DFT results

interstitially incorporated H close to where the SiO2 film meets the Si(001) substrate in model 2, 7.3 Å into the Si from interface 1, bonded to 2 Si at charge +1, bonded to 1 Si at charge -1; TASK (remark: one site in one model; shallow levels aren't counted; its depth differs with its charge); equilibrium trap charge state with EF at Ev of Si: 1 e; equilibrium charge state at EF = EC in Si: -1 e
O-vacancy defect near the interface between HfSiO4 and Si(001), 0.4 Å into the amorphous HfSiO4 from interface 1, the upper (001) face of Si against HfSiO4, at a site bonded to 1 Hf + 1 Si; HISS (remark: one site in one model; shallow levels aren't counted; a lower structure may be missing); equilibrium trap charge state with EF at Ev of Si: 2 e; equilibrium charge state at EF = EC in Si: 0.00 e